DFT results

crystal  system  functional  remark  result
SiOCH, modeled as methylated amorphous SiO2 with 2.8 Si-CH3 and 1.4 OH per nm²  reaction [CHO2]* + Ru(tmm)(CO)3 → [CHO2]Ru(tmm)(CO)2* + CO (Ru(tmm)(CO)3 = tricarbonyl(trimethylenemethane)ruthenium) at a full inhibitor layer of HCOOH (bound by HCOOH + OH* → CHO2* + H2O; 1.4 per nm²), less one molecule per cell,, lateral cell area 1.45 nm², under 10 Pa of gas  transition-state theory on r2SCAN+rVV10  not checked against measurements; from a constrained structure, not a true saddle; one patch of a glass that a learned potential made; the slab may have a lower form; with estimated vibrations  base-10 logarithm of the per-site net rate in s⁻¹ at 150 °C, assuming no competing reactions -18.3; base-10 logarithm of the per-site net rate in s⁻¹ at 250 °C, assuming no competing reactions -14.9; base-10 logarithm of the per-site net rate in s⁻¹ at 350 °C, assuming no competing reactions -12.6
amorphous Al2O3 with 7.2 OH per nm²  reaction O-[C4H12NSi]* + WCl5 → O-WCl4* + [C4H12NSi]Cl at a full inhibitor layer of bis(dimethylamino)dimethylsilane (bound by SiMe2(NMe2)2 + H* → SiC4H12N* + C2H7N; 1.8 per nm²), less one molecule per cell,, 1.11 nm² cell, gas at 10 Pa  transition-state theory on rev-vdW-DF2//r2SCAN+rVV10  not checked against measurements; an unconfirmed saddle; one patch of a glass that a learned potential made; other bonds change too; the slab has a lower form; with estimated vibrations  base-10 logarithm of the per-site net rate in s⁻¹ at 250 °C, assuming no competing reactions 4.0; base-10 logarithm of the per-site net rate in s⁻¹ at 400 °C, assuming no competing reactions 3.6; base-10 logarithm of the per-site net rate in s⁻¹ at 550 °C, assuming no competing reactions 2.9
bare Ru(0001)  reaction [C6H13S]* + HfCp(NMe2)3 → NMe2* + [C6H13S]Hf(C5H5)(NMe2)2 (HfCp(NMe2)3 = (cyclopentadienyl)tris(dimethylamido)hafnium) at a full inhibitor layer of hexanethiol (bound by HexSH → C6H13S* + ½ H2; 5.7 per nm²), 1.57 nm² cell, gas at 10 Pa  transition-state theory on optB88-vdW//r2SCAN+rVV10  not checked against measurements; from a constrained structure, not a true saddle; the final products' energy is unknown; with estimated vibrations  base-10 logarithm of the per-site net rate in s⁻¹ at 150 °C, assuming no competing reactions -115.4; base-10 logarithm of the per-site net rate in s⁻¹ at 250 °C, assuming no competing reactions -94.7; base-10 logarithm of the per-site net rate in s⁻¹ at 350 °C, assuming no competing reactions -80.6
Si(100) (2×1) reconstructed surface with every dimer atom capped by one H  reaction Si-H* + Si3H8 → Si-SiH(SiH3)2* + H2, lateral cell area 1.18 nm², under 10 Pa of gas  transition-state theory on HSE06-D3(BJ)//r2SCAN+rVV10  r2SCAN+rVV10 missed its lab check on sticking probabilities; with estimated vibrations  base-10 logarithm of the per-site net rate in s⁻¹ at 150 °C, assuming no competing reactions -19.5; base-10 logarithm of the per-site net rate in s⁻¹ at 250 °C, assuming no competing reactions -15.7; base-10 logarithm of the per-site net rate in s⁻¹ at 350 °C, assuming no competing reactions -13.1; base-10 logarithm of the per-site net rate in s⁻¹ at 450 °C, assuming no competing reactions -11.3
clean (110) surface of tungsten  reaction HfCp(NMe2)3 → Hf(C5H5)(NMe2)2* + NMe2* (HfCp(NMe2)3 = (cyclopentadienyl)tris(dimethylamido)hafnium) at a full inhibitor layer of ethanol (bound by EtOH → C2H5O* + ½ H2; 6.7 per nm²), lateral cell area 1.48 nm², under 10 Pa of gas  transition-state theory on r2SCAN+rVV10  not checked against measurements; from a constrained structure, not a true saddle; the final products' energy is unknown; the inhibitors move aside, over an unknown barrier; with estimated vibrations  base-10 logarithm of the per-site net rate in s⁻¹ at 150 °C, assuming no competing reactions -59.4; base-10 logarithm of the per-site net rate in s⁻¹ at 250 °C, assuming no competing reactions -49.4; base-10 logarithm of the per-site net rate in s⁻¹ at 350 °C, assuming no competing reactions -42.6
a-Si3N4 surface bearing 4.3 NH2 groups and 4.3 NH groups per nm²  reaction N-[C3H7Cl2Si]* + HfCl4 → N-HfCl3* + [C3H7Cl2Si]Cl at a full inhibitor layer of trichloro(propyl)silane (bound by Si(nPr)Cl3 + H* → SiC3H7Cl2* + HCl; 2.6 per nm²), less one molecule per cell,, lateral cell area 1.16 nm², under 10 Pa of gas  transition-state theory on ωB97M-V//r2SCAN+rVV10  not checked against measurements; an unconfirmed saddle; its edge-sharing tetrahedra may be unusually reactive; one patch of a glass that a learned potential made; the slab has a lower form; with estimated vibrations  base-10 logarithm of the per-site net rate in s⁻¹ at 150 °C, assuming no competing reactions -9.6; base-10 logarithm of the per-site net rate in s⁻¹ at 250 °C, assuming no competing reactions -8.1; base-10 logarithm of the per-site net rate in s⁻¹ at 350 °C, assuming no competing reactions -7.1
amorphous HfO2 with 6.7×10¹⁴ OH/cm²  reaction O-H* + Ru(tmm)(CO)3 → O-Ru(CO)3(tmm·H)* (Ru(tmm)(CO)3 = tricarbonyl(trimethylenemethane)ruthenium) at a full inhibitor layer of acetylacetone (enol) (bound by Hacac + OH* → C5H7O2* + H2O; 3.3 per nm²), less one molecule per cell,, lateral cell area 1.19 nm², under 10 Pa of gas  transition-state theory on r2SCAN+rVV10  not checked against measurements; a higher saddle may lie on the way; an unconfirmed saddle; one patch of a glass that a learned potential made; the product can fall back, so it assumes a further step that takes 1 s; with estimated vibrations  base-10 logarithm of the per-site net rate in s⁻¹ at 150 °C, assuming no competing reactions -24.0; base-10 logarithm of the per-site net rate in s⁻¹ at 250 °C, assuming no competing reactions -22.2; base-10 logarithm of the per-site net rate in s⁻¹ at 350 °C, assuming no competing reactions -21.0
clean (110) surface of molybdenum  reaction MoO2(acac)2 → C10H13MoO6* + H* (by C-H scission; MoO2(acac)2 = bis(acetylacetonato)dioxomolybdenum) at a full inhibitor layer of butanethiol (bound by BuSH → C4H9S* + ½ H2; 5.9 per nm²), lateral cell area 1.54 nm², under 10 Pa of gas  transition-state theory on optB88-vdW//r2SCAN+rVV10  not checked against measurements; from a constrained structure, not a true saddle; the final products' energy is unknown; the inhibitors move aside, over an unknown barrier; with estimated vibrations  base-10 logarithm of the per-site net rate in s⁻¹ at 150 °C, assuming no competing reactions -55.0; base-10 logarithm of the per-site net rate in s⁻¹ at 250 °C, assuming no competing reactions -45.5; base-10 logarithm of the per-site net rate in s⁻¹ at 350 °C, assuming no competing reactions -39.1
bare TiN(100)  reaction SiMe2(tBu)(NMe2) → C8H20NSi* + H* (by C-H scission, with the H going to the surface's N; SiMe2(tBu)(NMe2) = (tert-butyl)(dimethylamino)dimethylsilane), 1.16 nm² cell, gas at 10 Pa  transition-state theory on r2SCAN+rVV10  this method missed its lab check on sticking probabilities; the product can fall back, so it assumes a further step that takes 1 s; with estimated vibrations  base-10 logarithm of the per-site net rate in s⁻¹ at 150 °C, assuming no competing reactions -12.6; base-10 logarithm of the per-site net rate in s⁻¹ at 250 °C, assuming no competing reactions -13.1; base-10 logarithm of the per-site net rate in s⁻¹ at 350 °C, assuming no competing reactions -13.4; base-10 logarithm of the per-site net rate in s⁻¹ at 450 °C, assuming no competing reactions -13.5
amorphous Ta2O5 with 4.7 OH per nm²  reaction HfCp2Cl2 → Hf(C5H5)2Cl* + Cl* (HfCp2Cl2 = dichlorobis(cyclopentadienyl)hafnium), 1.27 nm² cell, gas at 10 Pa  transition-state theory on r2SCAN+rVV10  this method missed its lab check on sticking probabilities; one patch of a glass that a learned potential made; the product can fall back, so it assumes a further step that takes 1 s; the slab has a lower form  base-10 logarithm of the per-site net rate in s⁻¹ at 150 °C, assuming no competing reactions -1.8; base-10 logarithm of the per-site net rate in s⁻¹ at 250 °C, assuming no competing reactions -2.6; base-10 logarithm of the per-site net rate in s⁻¹ at 350 °C, assuming no competing reactions -4.5; base-10 logarithm of the per-site net rate in s⁻¹ at 450 °C, assuming no competing reactions -5.9
a-WO3 with 4.1 OH/nm² (W native oxide model)  reaction [C5H13O2Si]* + Ru(tmm)(CO)3 → [C5H13O2Si]Ru(tmm)(CO)2* + CO (Ru(tmm)(CO)3 = tricarbonyl(trimethylenemethane)ruthenium) at a full inhibitor layer of trimethoxy(propyl)silane (bound by Si(nPr)(OMe)3 + H* → SiC5H13O2* + CH4O; 2.0 per nm²), lateral cell area 1.46 nm², under 10 Pa of gas  transition-state theory on optB88-vdW//r2SCAN+rVV10  not checked against measurements; an unconfirmed saddle; one patch of a glass that a learned potential made; with estimated vibrations  base-10 logarithm of the per-site net rate in s⁻¹ at 150 °C, assuming no competing reactions -15.2; base-10 logarithm of the per-site net rate in s⁻¹ at 250 °C, assuming no competing reactions -12.4; base-10 logarithm of the per-site net rate in s⁻¹ at 350 °C, assuming no competing reactions -10.5
clean (111) surface of copper  reaction [CH3S]* + Ru(EtCp)2 → EtCp* + [CH3S]Ru(EtCp)* (Ru(EtCp)2 = bis(ethylcyclopentadienyl)ruthenium) at a full inhibitor layer of methanethiol (bound by MeSH → CH3S* + ½ H2; 6.1 per nm²), lateral cell area 1.48 nm², under 10 Pa of gas  transition-state theory on r2SCAN+rVV10  not checked against measurements; a lower path may exist; a product has no bond to the surface, and might desorb; from a constrained structure, not a true saddle; the product can fall back, so it assumes a further step that takes 1 s; the separated products may be too high; with estimated vibrations  base-10 logarithm of the per-site net rate in s⁻¹ at 150 °C, assuming no competing reactions -26.1; base-10 logarithm of the per-site net rate in s⁻¹ at 250 °C, assuming no competing reactions -23.5; base-10 logarithm of the per-site net rate in s⁻¹ at 350 °C, assuming no competing reactions -21.8